DFT results

ZnAl₂O₄ spinel (space group Fd3̄m), +3% biaxial strain in (001), no Poisson relaxation by PBE (remark: doubtful) → hole effective mass (harmonic mean over directions) 0.858 m_0